formula & space group & system & method & remark & result \\
\hline
wurtzite GaN alloyed with Be and Ge at 8.33% and 8.33% of the cation sites, respectively & - & stress-free, one quasi-random Ga40Be4Ge4N48 cell, uniform polarization reversal through the layered hexagonal structure & LDA & not checked against measurements & polarization switching barrier 448.2 meV per formula unit; reaction energy of polarization switching, E$_{final}$ − E$_{initial}$, without dopant rearrangement -0.9 meV per formula unit; P$_{sp}$ (half the switching charge along c) 139.1 μC/cm² \\
ZnGaInO$_{4}$ & P2/m, monoclinic & point defect $\mathrm{Mn_{Ga}}$, Ga and Zn ordered in rows, charge -1, spin 5/2, about Cs symmetry, nucleus: Ga with 5 O at 1.84 to 2.22 Å, 3.33 Å from the atom with the most spin, mean of 2 alike & PBEsol on HSE06 geometries & the isotropic part lacks core polarization & isotropic hyperfine parameter a(⁶⁹Ga) 16.3 MHz; axial hyperfine coupling constant b of ⁶⁹Ga (with A∥ = a + 2b) 0.51 MHz \\